First-principles data

a parallel bilayer of GaSe sliding from AbbA BccB to AbbA CaaC stacking, under a vertical pressure of 2 GPa, sites lettered from the bottom, anions in capitals
functional: LDA
remark: not checked against measurements
monolayer 2D elastic constant C11: 80.8 N/m
monolayer 2D elastic constant C12: 19.1 N/m